DFT results

Si: silicon with 1 As and 1 B added, and 1 Si removed, in charge state −1, structure 458d4e by r²SCAN => energy from the start -1.04 eV